First-principles data

* the reaction Co(EtCp)2(g) + 14 HCOOH(g) → Co(s) + 28 CO(g) + 23 H2(g): ωB97M(2) with measured sublimation enthalpies (remark: the same calculation in ωB97M-V missed its lab check) reaction enthalpy ΔH at T = 298 K 22.73 eV
* reaction 2/3 Al(CH3)3(g) + MoO2I2(g) → Mo(s) + 2/3 AlI3(g) + 2 CO(g) + 3 H2(g): ωB97M-V with measured sublimation enthalpies (remark: this method missed its lab check) reaction enthalpy ΔH at T = 298 K 0.24 eV
* reaction Ti(CH3)2Cp2(g) + 3/2 SiH3Cl(g) → TiSi(s) + 16/7 CpH(g) + 1/2 SiHCl3(g) + 2 H2(g) + 4/7 CH4(g): CCSD(T) with measured sublimation enthalpies and rev-vdW-DF2's formation energy of the solid reaction enthalpy ΔH at T = 298 K 0.42 eV
* reaction Mo((CH3)3CN)2(N(CH3)2)2(g) + 3 SiH2I2(g) → MoSi2(s) + 2 (CH3)3CNH2(g) + 2 CH3NCH2(g) + SiI2(g) + 4 HI(g): ωB97M(2) with measured sublimation enthalpies and rev-vdW-DF2's formation energy of the solid (remark: the same calculation in ωB97M-V missed its lab check) reaction enthalpy ΔH at T = 298 K 2.53 eV
* reaction NiCp2(g) + 10 H2O2(g) → Ni(s) + 10 CO2(g) + 15 H2(g): ωB97M(2) with measured sublimation enthalpies (remark: the same calculation in ωB97M-V missed its lab check) reaction enthalpy ΔH at T = 298 K -29.54 eV
* the reaction Sc(Me-amd)Cp2(g) + 1/2 Si2H6(g) → ScSi(s) + 5/2 CpH(g) + 3/2 HCN(g) + 11/4 H2(g) + 1/4 N2(g), Me-amd: N,N'-dimethylacetamidinate: CCSD(T) with measured sublimation enthalpies and rev-vdW-DF2's formation energy of the solid reaction enthalpy ΔH at T = 298 K 5.07 eV
* deposition of solid Pt from gaseous Pt(CH₂CHCH₂)₂ and (CH₃)₂NNH₂ by Pt(CH₂CHCH₂)₂ + 6 (CH₃)₂NNH₂ → Pt + 6 CH₃NCH₂ + 6 HCN + 11 H₂, with all other species gaseous: ωB97M-V with measured sublimation enthalpies (remark: this method missed its lab check) reaction enthalpy ΔH at T = 298 K 6.65 eV
* reaction Rh(C2H4)2(acac)(g) + 47/6 O3(g) → Rh(s) + 9 CO2(g) + 15/2 H2O(g), acac: acetylacetonate: CCSD(T) with measured sublimation enthalpies reaction enthalpy ΔH at T = 298 K -64.88 eV